DFT results

formula, system, theory, remark, thermochemical onset at 0 K [eV]
the gas-phase dissociative ionization e⁻ + WO2Br2 → WOBr2 + O⁺ + 2 e⁻, -, B2GP-PLYP-D3(BJ)//ωB97X-D3(BJ), not checked against measurements; a ground state's spin is unsure, 20.96
gas-phase dissociative ionization e⁻ + AcOEt → CH3CHOC(O)CH3 + H⁺ + 2 e⁻, parent molecule: ethyl acetate, PBE0-D3(BJ)//ωB97X-D3(BJ), -, 17.56
gas-phase ion-pair formation e⁻ + MoCl(PMe3) → MoCl⁻ + PMe3⁺ + e⁻, -, B2GP-PLYP-D3(BJ)//ωB97X-D3(BJ), not checked against measurements; a ground state's spin is unsure, 8.39
gas-phase ion-pair formation e⁻ + AlMe(OH2) → Al(OH2)⁺ + CH3⁻ + e⁻, -, CCSD(T)//ωB97X-D3(BJ), not checked against measurements, 8.04
gas-phase dissociative ionization e⁻ + EtCHO → CH2CH2CHO⁺ (much stretched) + H + 2 e⁻, parent molecule: propanal, PBE0-D3(BJ)//ωB97X-D3(BJ), DFT may falsely share the charge between the ion's pieces, 12.40
loss of H⁻ from WH2 on gas-phase electron attachment to leave neutral WH, -, B2GP-PLYP-D3(BJ)//ωB97X-D3(BJ), not checked against measurements, 2.32
gas-phase dissociative ionization e⁻ + Al(OMe)2 → Al(OMe)⁺ + OCH3 + 2 e⁻, -, CCSD(T)//ωB97X-D3(BJ), not checked against measurements, 11.48
electron-impact ion-pair formation from gas-phase HfCl2(NH2) giving HfCl(NH2)⁺ and Cl⁻, -, CCSD(T)//ωB97X-D3(BJ), not checked against measurements, 8.62
gas-phase electron-impact dissociative ionization e + AlCl(PH3) → AlCl⁺ + PH3 + 2e, -, ωB97M-V//ωB97X-D3(BJ), not checked against measurements, 9.37
gas-phase dissociative ionization e⁻ + TaCl5(PMe3) → TaCl5 + PMe3⁺ + 2 e⁻, -, PBE0-D3(BJ)//ωB97X-D3(BJ), not checked against measurements, 9.07
reaction Rh(O)H(g) + e⁻ → RhH⁻(g) + O(g), -, B2GP-PLYP-D3(BJ)//ωB97X-D3(BJ), not checked against measurements; spin-contaminated, 3.36
the gas-phase ion-pair formation e⁻ + BMeCl2 → BMeCl⁺ + Cl⁻ + e⁻, -, CCSD(T)//ωB97X-D3(BJ), not checked against measurements, 8.35